Calculated properties

LiAgSnBr4 (Imma) was studied in r²SCAN+rVV10 shifted to the HSE06 gap, where its energy at which direct absorption first reaches 1 per micrometre equals 3.54 eV, its calculated energy difference ΔE (absorption onset minus band gap) equals 0.17 eV, its energy at which direct absorption first reaches 10 per micrometre equals 3.85 eV, its direct contribution to the absorption coefficient at 589 nm equals 0.00 per μm and its ideal PCE at 0.5 μm absorber thickness (direct transitions only) equals 1.0 %.
Within r²SCAN shifted to the HSE06 gap, Na2PtF6 (P321) is found to have an energy at which direct absorption first reaches 1 per micrometre of 5.14 eV, a calculated energy difference ΔE (absorption onset minus band gap) of 0.10 eV, an energy at which direct absorption first reaches 10 per micrometre of 7.68 eV, a direct contribution to the absorption coefficient at 589 nm of 0.00 per μm and an ideal PCE at 0.5 μm absorber thickness (direct transitions only) of 0.0 %.
LiAg2YBr6 (R-3) was studied in r²SCAN+rVV10 shifted to the HSE06 gap, where its energy at which direct absorption first reaches 1 per micrometre equals 4.56 eV, its calculated energy difference ΔE (absorption onset minus band gap) equals 0.33 eV, its energy at which direct absorption first reaches 10 per micrometre equals 4.79 eV, its direct contribution to the absorption coefficient at 589 nm equals 0.00 per μm and its ideal PCE at 0.5 μm absorber thickness (direct transitions only) equals 0.0 %.
Within r²SCAN shifted to the HSE06 gap, RbMoO3(IO3) (Pna21) is found to have an energy at which direct absorption first reaches 1 per micrometre of 3.83 eV, a calculated energy difference ΔE (absorption onset minus band gap) of 0.07 eV, an energy at which direct absorption first reaches 10 per micrometre of 4.36 eV, a direct contribution to the absorption coefficient at 589 nm of 0.00 per μm and an ideal PCE at 0.5 μm absorber thickness (direct transitions only) of 0.2 %.